Formula & Case & Method & Result \\
\hline
gaseous FeCl2(CO) & name: carbonyldichloroiron & ωB97X-D3(BJ) & Fe-Cl distance (center to ligand) 2.161 Å; Fe-C distance 2.170 Å; C-Fe-Cl angle 103 degrees; Cl-Fe-Cl angle 154 degrees \\
gaseous FeCl(CO)3⁻ & triplet, anion of: tricarbonylchloroiron & ωB97X-D3(BJ) & Fe-Cl distance 2.259 Å; Fe-C distance (center to ligand) 1.826 Å; C-Fe-C angle 98 degrees; C-Fe-Cl angle 119 degrees \\